Simulation summary

Compound & Space group & Functional & Electron effective mass [electron masses] \\
\hline
Ca$_4$PNBr$_2$ & P2/m, No. 10 & DFT (r2SCAN) & 0.54 \\
C$_{10}$H$_6$N$_6$O$_3$ & P$\bar{1}$, No. 2 & r²SCAN+rVV10 & 7.20 \\
ordered Sn$_{0.5}$Ge$_{0.5}$S & P2$_1$/m, No. 11 & r²SCAN+rVV10 & 0.43 \\
Cs2LiAsO4 & Cmc21 & DFT (r2SCAN) & 0.45 \\
caesium tellurate & Pnma, No. 62 & DFT (r2SCAN) & 0.63 \\
CuRb$_5$P$_2$ & R$\bar{3}$m, No. 166 & r²SCAN+rVV10 & 0.26 \\
PtFr$_2$I$_6$ & Fm$\bar{3}$m, No. 225 & r²SCAN+rVV10 & 0.40 \\
Mo$_2$Y$_2$O$_7$ & I4$_1$/a, No. 88 & r²SCAN+U & 1.80 \\
HgYKS$_3$ & Cmcm, No. 63 & r²SCAN+rVV10 & 0.37 \\
HgK$_6$F$_8$ & R$\bar{3}$, No. 148 & DFT (r2SCAN) & 1.10 \\
TiVCoAl & F-43m & DFT (r2SCAN) & 2.40 \\
Ga3SiCN3 & Pm & DFT (r2SCAN) & 0.26 \\
VMnMg$_2$O$_6$ & P1, No. 1 & r²SCAN+U & 3.20 \\
RhLi$_4$GeO$_6$ & C2, No. 5 & DFT (r2SCAN) & 18.00 \\
Cs₂TaSeCl₅ & I4mm & r²SCAN+rVV10 & 2.30 \\
C$_{16}$H$_{12}$ClFO$_3$S & P$\bar{1}$, No. 2 & r²SCAN+rVV10 & 13.00 \\
Ba₂ThS₆ & P4₂/nmc & r²SCAN+rVV10 & 0.51 \\
Sr$_2$BaI$_6$ & C2/m, No. 12 & r²SCAN+rVV10 & 0.69 \\
Fe$_5$Li$_6$O$_{12}$ & C2, No. 5 & r²SCAN+U & 3.60 \\
lanthanum nickel manganese oxide & C2/m, No. 12 & r²SCAN+U & 1.20 \\
TlNa$_5$F$_8$ & I$\bar{4}$, No. 82 & DFT (r2SCAN) & 0.83 \\
nickel(IV) oxide & P6$_3$mc, No. 186 & r²SCAN+U+rVV10 & 0.89 \\
Li5TiCl8 & Cmmm & r²SCAN+U & 31.00 \\
Pb$_7$Cl$_2$F$_{12}$ & P$\bar{6}$, No. 174 & DFT (r2SCAN) & 1.70 \\